Simulation summary

PBE gives B20 MnSi (P213) a lattice constant a of 4.528 Å, a density of 5.938 g/cm³, a mean distance to the nearest neighbour of 2.287 Å, a shortest distance from Si to its first shell of neighbours of 2.287 Å and a longest distance from Si to its first shell of neighbours of 2.800 Å. As measured, it has a = 4.557 Å (cubic) and a density of 5.9 g/cm³ (given as specific gravity).